AgSnInSe<sub>3</sub> (space group Cmcm, #63), (110)-oriented surface, film thickness 11.3 Å by HISS -> calculated lowest direct bandgap 1.529 eV